ferroelectric o-phase (Pca21) Hf0.5Zr0.5O2 (001) layer between two grounded Mo (110) contacts, abrupt-interface single-domain slab with 8 cation planes, ordered cation arrangement, film lattice imposed in plane on bcc Mo, zero of polarization at cubic fluorite, 1/2 O inserted at the top interface per topmost cation, P toward the top electrode / LDA on r2SCAN+rVV10 geometries (remark: not checked against measurements; includes any change in the interface's reconstruction) / energy relative to the stoichiometric interface (O2 reference at 0 K, uncorrected) -4.68 eV per O added
reaction [ScCl(H2O)7]²⁺ + Cl⁻ ⇌ [ScCl2(H2O)5]⁺ + 2 H2O in aqueous solution / ωB97M-V/SMD//B3LYP-D4 with 12 explicit outer waters plus a DLPNO-CCSD(T) correction found without them (remark: the same calculation in ωB97M-V/SMD missed its lab check; the method's mean absolute error on like measurements is 2.3 log units) / log K for binding at 25 °C 3.4